Simulation summary

compound & case & functional & remark & result \\
\hline
the aqueous cleavage of the Hf-O bond of HfF3-OSi(OH)3 (a cluster model of a silicate of Hf) by OH⁻ & 3 further explicit waters, etchant at 1 mol/L, hydrolysis & LC-ωPBE-D3(BJ)/SMD//B3LYP-D4 & this method missed its lab check; the change with temperature is unreliable; the metal has fewer neighbors than in many solids, so may react far more easily than its film; the metal may hold too few waters; ωB97M-V's barriers on metals are below measured ones; forms with a further bridge, which can be much lower, were left out & log10 of the Eyring rate per bond in s⁻¹ (80 °C, 1 mol/L of etchant) 5.5 \\
oxidation by aqueous H2O2 plus F⁻ anion of the Si-Si back bond of SiHF-Si on an edge of an H-capped Si10 cluster ((100) model) & 3 further explicit waters, etchant at 1 mol/L, its parts already together, multistep oxidation & LC-ωPBE-D3(BJ)/SMD//B3LYP-D4 & this method missed its lab check; the change with temperature is unreliable; B3LYP-D4 and ωB97M-V disagree, so the saddle may be misplaced & log10 of the Eyring rate per bond in s⁻¹ (80 °C, 1 mol/L of preassociated etchant) -1.9 \\
the aqueous cleavage of the Si-Si bond of SiH3-SiH3 (a cluster model of silicon) by F⁻ & 2 further explicit waters, etchant at 1 mol/L, associative path & LC-ωPBE-D3(BJ)/SMD//B3LYP-D4 & this method missed its lab check; the change with temperature is unreliable; rough, as its top isn't a saddle & log10 of the Eyring rate per bond in s⁻¹ (80 °C, 1 mol/L of etchant) -2.6 \\
the aqueous cleavage of the Si-O bond of Si(CH2CH2CF3)(OH)2-OSiH3 (a cluster model of a low-k film or a silane's monolayer) by HF2⁻ & 3 further explicit waters, etchant at 1 mol/L, associative path & LC-ωPBE-D3(BJ)/SMD//B3LYP-D4 & this method missed its lab check; the change with temperature is unreliable & log10 of the Eyring rate per bond in s⁻¹ (80 °C, 1 mol/L of etchant) 2.2 \\